Calculations on KNbSe2 (P6_3/mmc) with HSE06 yield a calculated lowest direct bandgap of 1.43 eV.